1. Hg₄SeTe₃ [P4̄3m], -1.2% uniaxial strain along [111]: GGA-PBE energy relative to the unstrained cell 0.652 meV/atom, uniaxial stress, positive in tension -0.511 GPa
2. Ag₅CuSn₂ [Pmm2], -1% biaxial strain in the (010) plane: GGA-PBE (remark: doubtful) energy relative to the unstrained cell 1.387 meV/atom
3. rutile TiO2 [P42/mnm], -1.5% biaxial strain in the (100) plane: GGA-PBEsol energy relative to the unstrained cell 4.713 meV/atom, mean in-plane stress, positive in tension -4.642 GPa
4. InAlO3 [P63/mmc], +2% biaxial strain in the (0001) plane, other dimensions held: MACE-MPA-0 (machine-learned potential) energy relative to the unstrained cell 10.84 meV/atom, mean in-plane stress, positive in tension 7.365 GPa
5. SnGe3O8 [Pmmm], -3% biaxial strain in the (001) plane: PET-MAD-S 1.6 (machine-learned potential) energy relative to the unstrained cell 40.83 meV/atom, mean in-plane stress, positive in tension -23.29 GPa
6. Nb2TiWO8 [Cm], +1.5% uniaxial strain along [001], other dimensions held: SevenNet-0 (machine-learned potential) energy relative to the unstrained cell 1.488 meV/atom, uniaxial stress, positive in tension 2.198 GPa
7. Ba₂TiSnO₆ [P4/mmm], +1% uniaxial strain along [001]: rigid-ion Morse (force field) energy relative to the unstrained cell 0.705 meV/atom, uniaxial stress, positive in tension 1.677 GPa
8. GeTe, nanosheet, -0.5% biaxial strain in its plane: r2SCAN meta-GGA energy relative to the unstrained cell 0.408 meV/atom, mean in-plane stress, positive in tension -0.243 N/m
9. Na₂LiSbO₄ [P6̄m2], +1% biaxial strain in the (0001) plane: GGA-PBEsol energy relative to the unstrained cell 1.274 meV/atom, mean in-plane stress, positive in tension 1.742 GPa
10. AgInSe₂ [P4/nmm], +3% biaxial strain in the (001) plane: GGA-PBEsol (remark: doubtful) energy relative to the unstrained cell 9.372 meV/atom
11. InGaPAs [P3m1], +2.4% biaxial strain in the (0001) plane: DFT-LDA energy relative to the unstrained cell 12.12 meV/atom, mean in-plane stress, positive in tension 3.323 GPa
12. Al₈P₂As₃Sb₃ [P3m1], +2.4% uniaxial strain along [0001]: PET-MAD-S 1.6 (machine-learned potential) energy relative to the unstrained cell 5.317 meV/atom, uniaxial stress, positive in tension 2.892 GPa